Calculated properties

According to PBE0-D3(BJ)/SMD//B3LYP-D4, the aqueous reaction in which the HO2⁻ anion oxidizes the germanium–silicon bond of the SiGe model cluster Ge(SiH3)F2-SiH3 (3 further explicit waters, etchant at 1 mol/L, a third alternative to the lowest path found, multistep oxidation) (remark: this method missed its lab check; rough, as a constrained structure stands in for a saddle; ωB97M-V's barriers for Ge and SiGe are far above those from measured etch rates) has a free energy of activation ΔG_act (25 °C, max. rise from reactants or any prior minimum) of 65.5 kJ/mol. At the DFT-HSE06 level, Si(N)–Si(N) in β-trisilicon tetranitride (charge +1, spin 1/2, on the N site with 3 Si at a mean 1.73 Å and the N site with 3 Si at a mean 1.73 Å, about C3 symmetry, nucleus: N with 3 Si at 1.72 to 1.74 Å, 3.15 Å from the atom with the most spin, mean of 6 alike) (remark: this charge is never the stable one) shows an isotropic hyperfine parameter A_iso of ¹⁴N of 1.86 MHz, an axial part b of the ¹⁴N hyperfine interaction (A∥ = a_iso + 2b) of 0.93 MHz, a CQ(¹⁴N) of -2.13 MHz, an asymmetry parameter η of 0.20, a local spin population from Voronoi analysis of 0.016 electrons and a s-orbital spin population in the atom's PAW sphere of 0.001 electrons.